Relaxed structures from a DFT study of these cases:
- N on O's site with added H near the interface of amorphous SiO2 on amorphous InGaZnO4
- N on O's site near the interface of amorphous SiO2 on amorphous InGaZnO4

They can include metastable forms and reference structures, such as a clean host or a free molecule. Learned potentials proposed many of the starting structures, and made any amorphous part.

A periodic cell (Ga20In20O150Si35Zn20), relaxed in r2SCAN:
245
Lattice="11 0 0 0 11 0 0 0 26.3236" pbc="T T T"
O 7.532 9.937 0.158
Si 9.219 10.016 0.195
O 6.732 1.914 0.436
O 1.392 7.465 0.433
O 4.628 3.725 0.543
Zn 0.401 5.702 0.535
O 9.636 0.476 0.617
Ga 6.245 0.185 0.725
Zn 8.882 2.166 0.66
O 2.14 2.675 0.686
In 5.307 5.791 0.829
O 9.496 6.032 0.844
O 2.156 10.572 0.851
O 6.485 7.553 1.266
O 9.848 8.933 1.262
Zn 2.945 4.001 2.018
Ga 0.631 8.457 1.971
In 2.027 1.162 2.146
In 8.568 7.317 2.072
O 9.05 3.384 2.16
O 1.022 4.79 2.225
O 6.071 10.758 2.499
O 4.318 5.414 2.66
Zn 5.804 8.785 2.66
O 2.376 8.192 2.766
Ga 10.715 3.595 2.882
O 0.333 1.88 3.064
O 10.607 7.255 3.136
O 5.927 2.849 3.213
O 3.296 0.045 3.433
Zn 7.811 2.685 3.419
O 3.028 2.679 3.501
O 0.492 9.864 3.464
Zn 3.634 6.997 3.624
O 7.972 8.597 3.661
Ga 5.608 4.572 3.782
Zn 7.585 10.475 3.805
O 7.108 5.692 3.888
Ga 2.321 9.609 3.909
In 4.98 1.14 3.994
Zn 0.739 5.905 4.01
O 8.596 1.081 4.194
O 5.096 8.138 4.319
In 10.638 0.552 4.488
O 10.516 4.346 4.645
In 9.928 8.427 4.78
O 2.4 6.236 4.937
Zn 6.864 7.399 5.053
Ga 2.514 2.286 5.233
O 6.249 10.891 5.254
In 8.572 4.969 5.352
O 4.837 4.643 5.469
O 7.351 3.263 5.586
O 1.313 0.972 5.701
O 2.652 9.226 5.663
O 8.697 7.005 5.848
O 9.704 10.215 5.827
O 4.162 1.755 5.906
Zn 4.987 9.381 5.935
O 0.242 7.357 6.086
In 7.78 1.146 6.225
Ga 3.214 5.121 6.215
O 2.003 3.685 6.43
Ga 1.995 7.702 6.51
Zn 10.984 3.66 6.691
Ga 5.807 3.671 6.774
O 6.246 8.068 6.943
O 9.642 2.131 7.019
In 2.021 10.685 7.271
O 9.552 4.946 7.354
O 3.167 6.526 7.405
Ga 10 6.879 7.432
O 6.228 1.941 7.552
O 4.266 10.224 7.567
Ga 4.587 1.046 7.664
O 6.725 5.04 7.721
Zn 9.862 10.249 7.78
O 4.257 4.035 7.99
Ga 7.455 8.945 8.032
O 7.831 10.853 7.995
Zn 5.455 6.599 8.122
O 9.208 8.392 8.227
O 1.714 8.772 8.158
O 2.843 1.416 8.359
O 9.131 2.404 8.396
Ga 2.616 3.26 8.477
O 0.352 0.102 8.552
Ga 8.14 4.125 8.575
O 0.349 6.432 8.744
O 0.751 3.519 8.786
Ga 6.984 1.138 9.313
In 2.29 7.139 9.4
Zn 10.925 1.806 9.451
O 4.451 7.584 9.475
O 5.143 0.7 9.625
Ga 10.82 4.944 9.611
In 4.776 9.593 9.711
O 6.991 3.052 9.796
O 6.812 8.94 9.76
Zn 5.206 3.987 9.89
O 8.988 4.984 9.988
Zn 0.9 9.729 9.992
O 3.373 3.193 10.319
O 6.111 5.696 10.612
In 3.118 1.15 10.708
O 2.946 10.089 10.714
O 3.176 5.852 10.754
O 7.701 0.572 10.928
O 10.223 10.2 10.895
O 1.077 1.374 11.081
O 1.312 8.109 11.124
In 8.321 9.47 11.073
O 0.512 5.007 11.32
Ga 7.855 5.755 11.292
Ga 4.713 6.709 11.295
O 9.79 2.398 11.39
Zn 2.373 4.326 11.515
O 8.778 7.283 11.739
In 7.753 2.533 11.796
Ga 10.56 0.732 11.91
O 4.76 8.443 12.07
O 5.689 2.548 12.339
In 0.185 6.913 12.394
Zn 10.572 3.797 12.53
O 7.662 4.506 12.637
In 2.694 8.975 12.665
O 3.363 1.228 12.861
O 4.522 5.716 13.121
O 7.521 9.466 13.053
Si 4.903 1.536 13.379
O 2.345 4.297 13.486
O 2.166 6.963 13.478
O 9.898 10.979 13.48
O 5.752 0.175 13.558
O 10.271 5.445 13.616
Ga 5.709 9.112 13.565
Zn 8.461 7.816 13.655
O 10.354 8.32 13.737
O 1.333 10.106 13.737
Zn 7.78 0.204 13.844
In 5.878 4.203 13.811
Si 3.087 5.716 13.942
O 8.309 2.034 13.998
O 0.032 2.536 13.981
Si 10.825 9.808 14.183
In 2.248 2.371 14.322
O 6.552 7.579 14.413
O 4.06 9.22 14.528
O 4.619 2.561 14.611
Si 9.643 2.435 14.881
Si 9.799 5.385 15.158
O 8.612 6.498 15.39
O 9.287 3.899 15.489
O 6.355 5.098 15.542
O 3.397 5.654 15.532
Si 6.956 6.557 15.62
O 10.378 9.912 15.759
O 9.899 1.467 16.143
O 0.043 5.727 16.118
Si 4.075 9.709 16.085
O 1.949 2.056 16.249
O 5.42 10.601 16.232
O 7.924 10.842 16.414
O 2.782 10.561 16.528
Si 9.55 10.975 16.643
O 6.638 7.244 17.046
O 4.334 3.727 17.096
Si 3.551 5.124 17.062
O 4.269 8.474 17.095
Si 6.53 0.218 17.208
Si 2.458 0.97 17.3
O 6.285 1.816 17.336
Si 0.543 5.557 17.634
O 2.048 4.962 17.658
Si 5.268 7.478 17.881
Si 4.958 2.535 17.97
O 4.406 6.121 18.012
O 3.813 1.398 18.099
O 9.894 10.774 18.198
O 0.547 7.054 18.263
O 1.314 0.769 18.422
O 10.531 4.607 18.48
O 6.497 10.557 18.682
Si 10.87 0.692 19.123
O 10.084 2.104 19.257
O 5.776 8.096 19.297
O 5.404 3.111 19.421
O 2.595 8.199 19.554
Si 10.312 3.621 19.745
Si 1.175 7.427 19.693
Si 5.903 9.627 19.864
O 4.38 10.006 20.291
O 3.112 3.932 20.378
O 1.438 6.05 20.479
O 0.181 8.392 20.528
O 0.075 0.029 20.574
O 0.631 3.57 20.659
Si 4.693 3.85 20.66
O 9.088 4.154 20.692
O 5.182 5.386 20.834
Si 3.329 8.904 20.825
Si 1.799 4.588 21.032
O 6.787 9.797 21.193
Si 0.575 9.725 21.38
O 4.037 7.722 21.7
O 2.177 9.681 21.654
O 4.949 3.027 22.026
Si 4.99 6.455 22.032
Si 8.798 3.984 22.279
O 6.487 6.963 22.325
O 7.519 3.045 22.509
O 1.95 4.759 22.62
Si 6.784 10.361 22.735
O 6.096 0.826 22.81
O 10.862 9.724 22.81
O 8.885 8.017 22.935
Si 6.1 2.42 22.981
O 10.131 3.417 22.983
O 8.489 5.407 23.085
O 8.36 10.589 23.1
O 4.372 5.644 23.317
Si 7.779 6.9 23.253
Si 9.438 9.453 23.486
O 6.09 9.336 23.742
Si 2.903 5.147 23.85
O 5.78 2.842 24.512
Si 10.569 3.405 24.552
O 2.304 6.449 24.618
O 0.769 2.35 24.767
O 2.963 3.795 24.75
O 7.411 6.921 24.841
O 3.022 1.015 25.13
O 10.904 4.902 25.11
O 2.752 9.165 25.108
O 9.678 9.437 25.073
O 9.155 3.105 25.327
Si 2.268 2.457 25.403
In 8.663 5.226 25.528
In 6.059 8.511 25.6
Si 2.639 7.633 25.685
Si 3.146 10.556 25.906
Si 5.943 3.199 26.084
O 4.204 7.313 26.161
O 6.85 4.561 26.279
O 4.775 10.355 26.254
